Simulation summary

Compound	Space group	Method	Result	observed
Mg6Al7	R-3m	DFT (r2SCAN)	density ρ 2.25 g/cc; formation energy with respect to competing phases 4 meV per atom; atomisation energy per atom 2.74 eV/atom; DOS at the Fermi level 0.37 per eV per atom	-
Hf6In2N	P-3m1	DFT (r2SCAN)	density ρ 12.47 g/cc; formation energy with respect to competing phases 38 meV per atom; atomisation energy per atom 5.94 eV/atom; DOS at the Fermi level 0.63 per eV per atom	-
Sr2GeSe4	Ama2	r²SCAN+rVV10	density ρ 4.66 g/cc; formation energy with respect to competing phases -12 meV per atom; atomisation energy per atom 4.19 eV/atom	density 4.66 g/cm³ (orthorhombic, calculated from lattice parameters)
Ag2ZnGa	Imm2	DFT (r2SCAN)	density ρ 8.97 g/cc; formation energy with respect to competing phases 30 meV per atom; atomisation energy per atom 2.52 eV/atom; DOS at the Fermi level 0.25 per eV per atom	-